DFT results

At the r²SCAN level, IrPd₂Se₂ [Ibam] shows a Pd 4d partial density of states at the Fermi level per eV per Pd atom of 0.32, an Ir 5d partial density of states at the Fermi level per eV per Ir atom of 0.44 and a Se 4p partial density of states at the Fermi level per eV per Se atom of 0.27.

At the r²SCAN level, Y12Co6Au [Im-3] shows an Y 4d partial density of states at the Fermi level per eV per Y atom of 0.79, a Co 3d partial density of states at the Fermi level per eV per Co atom of 0.60 and an Au 5d partial density of states at the Fermi level per eV per Au atom of 0.036.